{"formula": "Ba4O3 (barium oxide)", "sg": "R-3m", "xc": "isotropic Eliashberg theory in r2SCAN", "r2SCAN superconducting transition temperature from isotropic Eliashberg theory including any spin-orbit correction [K]": 0.1}
{"formula": "MgTiNi", "sg": "P4/nmm", "xc": "isotropic Eliashberg theory in r2SCAN", "r2SCAN superconducting transition temperature from isotropic Eliashberg theory including any spin-orbit correction [K]": 1.9}